Computed values

According to GGA-PBE, NaLaNi2O4 (Amm2, No. 38) has a unit cell dimension a of 3.752 angstrom, a unit-cell parameter b of 3.636 angstrom, a c-axis lattice parameter of 15.78 angstrom, a mass per unit volume of 5.296 g/cm³, an average distance from each atom to its closest neighbor of 1.975 angstrom and a smallest interatomic separation of 1.838 angstrom.
At the GGA-PBE level, KLaHfTiO6 (F-43m, No. 216) shows an average high-frequency dielectric constant of 5.605, an isotropically averaged refractive index n(λ → ∞) of 2.367 and a double refraction (ne − no) of 0.000.